Ga2 S1 Se1, 2D slab
functional: r²SCAN
directionally averaged hole effective mass (harmonic mean): 3.032 m0

K4Se5S (space group Cm)
functional: GGA-PBEsol
directionally averaged hole effective mass (harmonic mean): 1.635 m0
Hill shear modulus: 10.50 GPa
VRH Young's modulus: 26.32 GPa
highest Gamma-point phonon wavenumber of the calculated cell: 326.9 cm-1
mixing energy relative to K<sub>2</sub>S<sub>3</sub> and K<sub>2</sub>Se<sub>3</sub> in the Cmc21 structure: 18.00 meV/atom
Poisson's ratio (Voigt–Reuss–Hill average): 0.253

HfSnGe4Si2O16 (space group Cm)
functional: r²SCAN
directionally averaged hole effective mass (harmonic mean): 1.463 m0
mixing energy relative to SnGe<sub>2</sub>SiO<sub>8</sub> and HfGe<sub>2</sub>SiO<sub>8</sub> in the Pm structure: 3.850 meV/atom

ZrSn2S6 (space group C2/m)
functional: r2SCAN+D3(BJ)
directionally averaged hole effective mass (harmonic mean): 0.749 m0

rhombohedral O3 Ru1 Ti1 (space group R3c, no. 161)
functional: GGA-PBEsol
directionally averaged hole effective mass (harmonic mean): 0.597 m0

monoclinic Al2 In1 N3 (space group Cm, no. 8)
functional: GGA-PBE
directionally averaged hole effective mass (harmonic mean): 0.563 m0

alpha-PtO<sub>2</sub> (space group P-3m1, no. 164), 2D slab, 2-layer stack
functional: r2SCAN+D3(BJ)
remark: doubtful
directionally averaged hole effective mass (harmonic mean): 2.164 m0

rhombohedral Al1 In1 Se3 (space group R3c, no. 161)
functional: PW91
remark: doubtful: the gap is so narrow that the bands may be inverted
directionally averaged hole effective mass (harmonic mean): 0.524 m0